Simulation summary

Formula; Symmetry; Case; Functional; Result
Sc₂ZrIn; I4̄m2; -; r2SCAN; "density of states N(E) averaged over approximately EF ± 0.2 eV 1.210 states/eV per atom; mean Fermi velocity ⟨vF⟩ 1.856 10⁵ m/s"
LaPdCuSn₂; P2₁/m; (100)-oriented surface, 9.1 Å film; HSE06; density of states N(E) averaged over approximately EF ± 0.2 eV 0.502 states/eV per atom